r2SCAN with HSE06 band edges gives V<sub>F</sub> in monoclinic Cd(HF)(AsF<sub>6</sub>)<sub>2</sub> [P2<sub>1</sub>/c] (4e site (0.35, 0.72, 0.16)) (remark: From another starting structure this defect rearranged the whole cell, so a lower form exists, its energies are upper limits, and its levels may be wrong) a number of unpaired electrons (q = +1) of 0.00, a number of unpaired electrons (q = 0) of 1 and a number of unpaired electrons (q = -1) of 0.00.
r2SCAN+U gives the (001) surface of Co3AsO8 [C2/m] (ending in half a plane of As over 3 O) a Δz of surface As (positive away from the slab center) of -0.05 Å.
r2SCAN with HSE06 band edges predicts that Cl<sub>S</sub> in monoclinic Na<sub>2</sub>Cu<sub>4</sub>S<sub>3</sub> [C2/m] (crystallographic site 4i, (x, y, z) = (0.34, 0, 0.89)) (remark: further charges may be stable) has an ε(+/-) − E<sub>v</sub> of 0.50 eV and an E<sub>c</sub> − ε(+/-) of 0.28 eV.
r2SCAN gives orthorhombic LaMg<sub>2</sub>NbN<sub>4</sub>(110) surface [Pmn2<sub>1</sub>] (terminated by La over N) an E<sub>surf</sub> of 1.10 J m⁻².
r2SCAN with HSE06 band edges predicts that N<sub>i</sub> in orthorhombic Zn<sub>2</sub>TaN<sub>3</sub> [Cmc2<sub>1</sub>] (equilibrated with the crystal's decomposition phases) has a formation energy at the VBM for charge state -3 of 12.21 eV.
HSE06 gives triclinic NaCuZr<sub>2</sub>F<sub>11</sub>(001) surface [P-1] (terminated by half a plane of Na over F, from the bulk band edges) an ionisation energy of 9.39 eV.
r2SCAN+U+rVV10 gives monoclinic AgMnCl<sub>4</sub> [C2/c] an exfoliation energy of 13.9 meV Å⁻², an E<sub>exf</sub> of 57 meV atom⁻¹, a monolayer ionization potential of 6.95 eV and an electron affinity E<sub>EA</sub> of the free-standing monolayer of 6.59 eV.
r2SCAN+rVV10 gives orthorhombic AgInTeS(101) surface [I2<sub>1</sub>2<sub>1</sub>2<sub>1</sub>] (terminated by Te over In, from the bulk band edges) a CBM depth below vacuum of 4.80 eV.
r2SCAN with HSE06 band edges predicts that N<sub>O</sub> in monoclinic CaTe<sub>2</sub>O<sub>5</sub> [P2<sub>1</sub>/c] (4e site (0.2, 0.52, 0.85)) has an ε(3+/2+) − E<sub>v</sub> of 0.38 eV, an E<sub>c</sub> − ε(3+/2+) of 4.34 eV, an ε(2+/+) − E<sub>v</sub> of 1.12 eV, an E<sub>c</sub> − ε(2+/+) of 3.59 eV, an ε(+/0) − E<sub>v</sub> of 1.34 eV and an E<sub>c</sub> − ε(+/0) of 3.37 eV.
r2SCAN with HSE06 band edges gives V<sub>Cu</sub> in tetragonal CuAl<sub>3</sub>As<sub>2</sub>Se<sub>2</sub> [P-4m2] (in the growth regime where the defect forms most readily) a formation energy at the VBM for charge state 0 of 0.90 eV and a formation energy at the VBM for charge state -1 of 1.04 eV.
r2SCAN+rVV10 with HSE06 band edges gives V<sub>S</sub> in orthorhombic La<sub>4</sub>Bi<sub>2</sub>S<sub>9</sub> [Pnma] (Wyckoff 4c, x = 0.5, y = 0.25, z = 0.61) (remark: further charges may be stable) a zero-phonon energy for hole capture at a centre of charge 0 of 1.00 eV, a Franck–Condon relaxation energy on hole trapping by the 0 charge state of 0.49 eV, a mean phonon energy ħω for hole capture at q = 0 of 20 meV, a S (Huang–Rhys, lower bound) for h⁺ capture at q = 0 of 24.3, a classical barrier ΔE<sub>b</sub> for non-radiative hole capture in the 0 charge state of 0.13 eV and an emission peak energy for radiative hole capture in charge state 0 of 0.51 eV.
r2SCAN predicts that titanite-type CaAlTaO<sub>5</sub>(110) surface (terminated by O over Ca) has an E<sub>surf</sub> of 1.14 J m⁻².
r2SCAN+rVV10 with HSE06 band edges gives Si on Sb's site in Ag3SbSe2S2 [C2] (in the growth that favours it most) (remark: further charges may be stable) an energy of defect formation with the Fermi level at the gap centre of 0.59 eV.
r2SCAN predicts that Ru/Y site exchange in monoclinic Y<sub>5</sub>Ru<sub>2</sub>O<sub>12</sub> [C2/m] (charge: 0) has a defect formation energy E<sub>form</sub> of a closely spaced antisite pair of 3.02 eV.
HSE06 predicts that orthorhombic PbS [Cmcm] has a calculated monolayer energy gap of 2.36 eV.
r2SCAN predicts that a random alloy of B0.933In0.067P [P63mc] has an average first-neighbour B–P interatomic distance of 1.99 Å and an average first-neighbour In–P interatomic distance of 2.36 Å.
r2SCAN with HSE06 band edges predicts that Zr<sub>Lu</sub> in orthorhombic LaLuO<sub>3</sub> [Pnma] (remark: further charges may be stable) has an ε(+/0) − E<sub>v</sub> of 5.10 eV, an E<sub>c</sub> − ε(+/0) of 1.26 eV, an ε(0/2-) − E<sub>v</sub> of 5.37 eV, an E<sub>c</sub> − ε(0/2-) of 0.99 eV, an ε(2-/3-) − E<sub>v</sub> of 5.55 eV and an E<sub>c</sub> − ε(2-/3-) of 0.81 eV.
HSE06 gives the (001) surface plane of monoclinic Na(H<sub>3</sub>PO<sub>4</sub>)(H<sub>2</sub>PO<sub>4</sub>) [P2<sub>1</sub>/c] (terminated by H (out of HO<sub>2</sub>) over O (out of PO), H, O, P (out of PO), 2 O (out of HO<sub>2</sub>) and HO<sub>2</sub>, from the bulk band edges) an ionisation energy of 8.30 eV.
r2SCAN with HSE06 band edges gives interstitial Mn in 4H-SiC [P63mc] (in the growth that favours it most) (remark: further charges may be stable) a formation energy at the VBM for charge state -2 of 12.02 eV and a formation energy at the VBM for charge state -3 of 15.68 eV.
r2SCAN+rVV10 predicts that C13H7CdNO5 [#2] has an E<sub>hull</sub> of 214 meV atom⁻¹, a cohesive energy of 5.44 eV atom⁻¹ and a density of 2.28 g cm⁻³.
r2SCAN+rVV10 with HSE06 band edges gives Cd<sub>Y</sub> in orthorhombic CsYCdSe<sub>3</sub> [Cmcm] a zero-phonon line for electron capture in charge state 0 of 2.33 eV, a reorganisation energy λ for electron capture by a centre of charge 0 of 0.84 eV, a mean phonon energy ħω for electron capture at q = 0 of 16 meV, a lower bound on the HR factor for electron capture at charge 0 of 54.3, a classical barrier for nonradiative electron capture in the 0 charge state of 0.65 eV and an emission maximum assuming radiative electron capture by a center of charge 0 of 1.49 eV.
HSE06 predicts that S<sub>F</sub> in tetragonal Al<sub>2</sub>Sn(BO<sub>3</sub>)<sub>2</sub>F<sub>2</sub> [I4<sub>1</sub>/amd] has an ε(2+/+) − E<sub>v</sub> of 0.31 eV, an E<sub>c</sub> − ε(2+/+) of 5.02 eV, an ε(+/0) − E<sub>v</sub> of 1.30 eV, an E<sub>c</sub> − ε(+/0) of 4.03 eV, an ε(0/-) − E<sub>v</sub> of 2.33 eV and an E<sub>c</sub> − ε(0/-) of 3.00 eV.
r2SCAN with HSE06 band edges gives Ge on Zn's site in ZnInGaO4 [R3m] (remark: further charges may be stable) an ε(2+/+) − E<sub>v</sub> of 2.90 eV, an E<sub>c</sub> − ε(2+/+) of 0.11 eV and an E<sub>c</sub> − ε(+/0) of 0.03 eV.
HSE06 gives monoclinic Tm(NO<sub>3</sub>)<sub>3</sub>(201) surface [P2<sub>1</sub>/c] (terminated by 2 O (out of 5 O) over O (out of TmNO<sub>2</sub>), NO (out of N<sub>2</sub>O), N (out of N<sub>2</sub>O), Tm (out of TmNO<sub>2</sub>), 2 O (out of 5 O), O, 3 O (out of 5 O), NO<sub>2</sub> (out of TmNO<sub>2</sub>), NO (out of N<sub>2</sub>O), N (out of N<sub>2</sub>O), TmNO (out of TmNO<sub>2</sub>), 3 O (out of 5 O) and O, from the bulk band edges) (remark: 4f levels left out) a CBM depth below vacuum of 3.66 eV.